Computed values

When Ga3Co6Fe (space group #11) ([100] axis strained by +3%, remaining dimensions unchanged) is calculated with HSE06, the computed band gap is 0.00 eV.
When Pt12Ni2Ru (space group I4/m) is calculated with r²SCAN, the computed band gap is 0.00 eV.
When InPt2Y2 (space group #127) (biaxially strained by +3% in the (001) plane, cell otherwise fixed) is calculated with r²SCAN, the computed band gap is 0.00 eV.
When ordered GeS0.4Se0.2Te0.4 (space group #107) is calculated with PBEsol, the computed band gap is 0.18 eV.